Computed values

| crystal | case | functional | remark | result |
|---|---|---|---|---|
| near-interfacial O_i defect in an a-Al2O3/a-In3GaZn2O8 stack | 2.6 Å from interface 2 on the a-In3GaZn2O8 side, q = +1: 1 O + 1 Zn neighbours, q = -2: 1 Ga + 1 In + 1 Zn neighbours | hybrid DFT (HSE06) | one site in one model; a metastable level; its depth differs with its charge; this method missed its lab check | Fermi level above the amorphous In3GaZn2O8 VBM at which charge states -1 and -2 have equal formation energy 1.24 eV; E_CBM(a-In3GaZn2O8) − ε(-1/-2) 1.03 eV; Fermi level above the amorphous Al2O3 VBM at which charge states -1 and -2 have equal formation energy 1.73 eV; E_CBM(a-Al2O3) − ε(-1/-2) 3.71 eV |
| interstitial In near the interface of amorphous HfO2 on amorphous In3GaZn2O8 | 1.0 Å into the amorphous HfO2 from interface 1, bonded to 4 O at charge +3, bonded to 1 In + 3 O at charge +1 | DFT (r2SCAN) | one site in one model; a metastable level in HSE06; includes a wider rearrangement of the stack; not converged with the cell's size; the same calculation in HSE06 missed its lab check | Fermi level above the amorphous In3GaZn2O8 VBM at which charge states +3 and +2 have equal formation energy 1.09 eV; Fermi level above the amorphous In3GaZn2O8 VBM at which charge states +2 and +1 have equal formation energy 0.50 eV |